Calculated properties

formula  space group  system  functional  remark  result
wurtzite AlN  P63mc  B on Al's site next to Hf on Al's site, charge 0, spin 1/2, about C1 symmetry, nucleus: Al with 4 N at 1.88 to 1.95 Å, 2.87 Å from the atom with the most spin  HSE06  the isotropic part lacks core polarization  smallest-magnitude principal value of the ²⁷Al hyperfine tensor -1.04 MHz; intermediate-magnitude principal value of the ²⁷Al hyperfine tensor -1.57 MHz; principal ²⁷Al hyperfine coupling of largest magnitude 15.0 MHz
θ-Al2O3  C2/m  Ga on Al's site next to a vacancy of O, charge +1, spin 1/2, on the Al site with 4 O at a mean 1.77 Å and the O site with 3 Al at a mean 1.83 Å, about Cs symmetry, nucleus: O with 2 Al at 1.75 to 1.87 Å and 1 Ga at 1.83 Å, 1.83 Å from the atom with the most spin, mean of 2 alike  PBEsol on HSE06 geometries  this charge is never the stable one  isotropic part of the ¹⁷O hyperfine tensor -32.2 MHz; axial component of the ¹⁷O hyperfine tensor, (A∥ − A_iso)/2 -11.4 MHz; quadrupolar coupling constant χ of oxygen-17 4.84 MHz; spin density integrated over the atom's Voronoi cell 0.069 electrons
antiparallel bilayer of MgBr2 on GaSe midway between AbbA BaC and AbbA CbA stacking  -  stacking written from the bottom layer up, anion sites capitalized, lattice mismatch fully accommodated by strain  optB86b-vdW  not checked against measurements; sensitive to the choice of valence shells  energy difference from the AbbA BaC stacking order 11.12 meV per unit cell; distance from the top atomic plane of the lower layer to the bottom atomic plane of the upper layer 3.370 Å
transition state of the gas-phase ligand exchange MoO2(acac)2 + BH3 → MoH(O)2(acac) + BH2OC(CH3)(CHC(CH3)(O))  -  singlet path, step 1 of 2; acac: acetylacetonate  ωB97X-V  -  separation of the boron and oxygen atoms between which the reaction forms a bond 1.58 Å; bond order (Mayer) of the B–O bond formed on going from reactants to products 0.52
H_i point defect near the interface of a-La2O3 on a-SiO2  -  5.3 Å inside a-La2O3 from interface 2, coordinated by 1 O (q = +1) or 3 La (q = -1)  HSE06  one site in one model; not converged with the cell's size; this method missed its lab check  (+1/-1) charge transition level above the a-La2O3 VBM 3.26 eV; Ec − E(+1/-1), amorphous La2O3 1.47 eV; (+1/-1) charge transition level above the a-SiO2 VBM 5.33 eV; Ec − E(+1/-1), amorphous SiO2 2.15 eV
ZrSiO4  I41/amd  Pt_Zr  HSE06  this charge state isn't settled  closest platinum–oxygen distance, charge state -4 2.06 Å; Pt dopant offset from the lattice site at q = -4 0.73 Å
Hf0.5Zr0.5O2:N,F in the polar Pca21 orthorhombic phase, 3.12% N and 3.12% F anion-site substitution  -  fully relaxed, single Hf16Zr16O60N2F2 SQS  HSE06  not checked against measurements  ⟨ε∞⟩ 4.58
layered hexagonal (held flat) BeO with Mg on 50% of the cation sites  -  stress-free, one quasi-random Be24Mg24O48 cell  HSE06 on r2SCAN+rVV10 geometries  this method missed its lab check  calculated energy gap (counting any defect levels) 5.32 eV
CO/Ru(10-10), clean surface  -  molecular adsorption, coverage 1.09 nm⁻²  r2SCAN+rVV10  this method missed its lab check  adsorption energy, negative when adsorption is favourable -2.34 eV
the aqueous cleavage of the Si-C bond of Si(OH)2F-CH2SiH3 (a cluster model of SiC or SiCO) by two HF  -  3 further explicit waters, etchant at 1 mol/L, its parts already together, associative path  ωB97M-V/SMD//B3LYP-D4  this method missed its lab check  Gibbs energy ΔG of the post-reactive complex relative to the reactants at infinite separation (25 °C) -76.6 kJ/mol
amorphous In-Ga-O with In:Ga = 2:1  -  O atom (bonded to 3 In and 1 Ga; 2.57 Å from the defect) at an O vacancy with one H 2.8 Å away (charge -1; as H on metal; the missing O was bonded to 2 In and 2 Ga; the metals nearest to the vacant site are In at 1.8 Å, Ga at 1.9 Å, In at 2.2 Å, Ga at 2.5 Å and Ga at 3.6 Å)  r2SCAN  such values missed their lab check; a learned potential made the glass; metals trap two of the electrons, and in HSE06 such forms are almost never as stable as charge +1; includes a lasting rearrangement of the glass  NQCC C_Q for ¹⁷O -3.04 MHz; EFG tensor asymmetry 0.70
Mg substituting for W at the (114)[1-10] symmetric tilt grain boundary in C11b WSi2  -  one solute atom per 0.82 nm²  PBEsol  not checked against measurements  E_seg at the most stable segregation site, relative to a substitutional site in bulk WSi2 (negative if bound) -1.30 eV
RuAl  Pm-3m  Cd diffusion by exchange with a vacancy, substituting for Al, as a complex with a vacant Al site  r2SCAN  a structure wasn't relaxed in its final electronic state; in the lowest pair an atom of Ru has filled the Al vacancy and left its own site empty  Bader charge of Cd in the lowest-energy configuration 0.14 e; magnetic moment of Cd in the lowest-energy state 0 Bohr magnetons; defect-induced volume change upon relaxation, lowest-energy state 4.6 Å^3; nearest cadmium-ruthenium separation in the lowest-energy state 2.62 Å; nearest cadmium-aluminum separation in the lowest-energy state 2.89 Å
OH-terminated m-HfO2(-111) (terminal OH: 2.3 nm⁻², bridging OH: 2.3 nm⁻²)  -  N atom (in C12H29N3Ta; bonded to 2 C and Ta) of the adsorbed product of the step O-H* + Ta(NtBu)(NEt2)3 → O-Ta(NtBu)(NEt2)2* + HNEt2, coverage 0.76 × 10¹⁴ cm⁻²  PBEsol ΔSCF on r2SCAN+rVV10 geometries  its lab check passed, but had no case like this; the product may have lower forms  N 1s BE (vs. E_vac of the adsorbate-free surface, one-point calibration to experiment) 403.17 eV
Si0.5Ge0.5(100)-(2×1), with one Cl on each dimer atom  -  one impact of a neutral 50 eV Kr atom, incident along the normal, on a line that passes 0.53 Å from Cl 2.0 Å above the top and 1.22 Å from Ge at the top, slab at 0 K, depths below the host's highest atom, negative above it  r2SCAN molecular dynamics  one trajectory, not a mean  projectile kinetic energy at 35.6 fs 12.04 eV; projectile kinetic energy at 48.1 fs 11.59 eV; projectile kinetic energy at 110 fs 4.30 eV; projectile kinetic energy at 201.1 fs 2.40 eV; projectile kinetic energy at 297.1 fs 1.78 eV; projectile kinetic energy at 417.1 fs 2.09 eV
silicon-germanium bond oxidation by an aqueous etchant of H2O2 plus HF in the SiH(GeH3)2-GeH3 cluster used to model SiGe  -  3 extra explicit H2O, preassociated etchant at 1 mol/L, multistep oxidation  ωB97M-V/C-PCM//B3LYP-D4  this method missed its lab check; ωB97M-V's barriers for Ge and SiGe are far above those from measured etch rates  largest free energy barrier at 25 °C measured from the reactants or any preceding minimum 149.9 kJ/mol; base-10 logarithm of the per-bond Eyring rate in s⁻¹ at 25 °C and a pre-associated etchant concentration of 1 mol L⁻¹ -13.5
interstitial hydrogen near the interface between HfSiO4 and Si(001)  -  0.2 Å on the a-HfSiO4 side of interface 2, the lower (001) face of Si, +1 state bonded to 1 O, -1 state bonded to 1 Si  HSE06  one site in one model; its depth differs with its charge  total spin magnetic moment (q = +1) 0.00 Bohr magnetons; shortest bond length of the H atom, to O, charge state +1 0.980 Å; IAO charge of the H atom, charge state +1 0.40 e
aqueous cleavage of the Si-O bond of Si(OH)3-OPO(OH)2 (a cluster model of phosphosilicate glass) by HF with H3PO4  -  associative mechanism, 3 additional explicit waters, preformed etchant complex at 1 mol/L  PBE0-D3(BJ)/SMD//B3LYP-D4  this method missed its lab check  largest free energy barrier at 25 °C measured from the reactants or any preceding minimum 42.2 kJ/mol; base-10 logarithm of the per-bond Eyring rate in s⁻¹ at 25 °C and a pre-associated etchant concentration of 1 mol L⁻¹ 5.4
amorphous oxide with a metal composition of In:Ga:Zn = 5:1:3  -  Zn atom (bonded to 4 O at 1.93 to 2.04 Å), quenched structure 6, no defects  r2SCAN  such values missed their lab check; a learned potential made the glass  ⁶⁷Zn C_Q 20.2 MHz; EFG tensor asymmetry 0.30
alpha-Ga2O3  -  Fe_i, defect charge +2, spin magnetic moment 4 μB  PBEsol (partly with r2SCAN force constants) + T-matrix  not checked against measurements; the defect's scattering is probably a little low; a charged defect's resonance can depend on the cell's size; leaves out scattering by the defect's spin or reorientation  frequency of the lowest phonon-scattering resonance, sharp or broad, determined from scattering phase shifts 2.2 THz
ZrB2  P6/mmm  bound C–vacancy pair, with the vacancy on the B site,, C in 3-fold B coordination  r2SCAN  -  q_Bader(C) -2.03 e; volume of the C atom's Bader basin 11.8 Å^3
amorphous In-Zn-O with In:Zn = 5:1  -  In atom (bonded to 5 O; 2.47 Å from the defect) at interstitial H (charge -1; as H on metal; nearest metals In at 1.7 Å, In at 2.5 Å, In at 3.1 Å, In at 3.3 Å and In at 3.4 Å)  LAK on r2SCAN geometries  such values missed their lab check, which had only other elements; a learned potential made the glass; usually not the lowest form at this charge; includes a lasting rearrangement of the glass  ¹¹⁵In C_Q -197 MHz
Cl adsorbed on clean Ir(100), coverage 13.6 nm⁻²  -  removal of one surface atom as IrCl(g), A = 1.18 nm² per surface cell  RPBE//r2SCAN+rVV10  not checked against measurements; a rebuilt layer, which a real surface needn't reach; an upper bound  energy of removal at the most favourable site found, using surface ligands where any are needed 4.53 eV
HfZrO4  Pc  Ti_Hf, net magnetization 2 μB (q = +2), 1 μB (q = +1)  HSE06  the same atoms are lower as another defect; from an extrapolated curve; such values missed their lab check  ΔE_rel at q = +2, initial geometry q = +1 1.14 eV; Huang–Rhys factor on the q = +2 potential energy surface, starting from the q = +1 structure 30